DFT results

Compound	Space group	Functional	Theoretical density [g cm⁻³]	Energy relative to competing phases [meV per atom]	Cohesion energy [eV/atom]
Cu2FeS2Cl	I-4m2	r2SCAN	4.22	4	3.84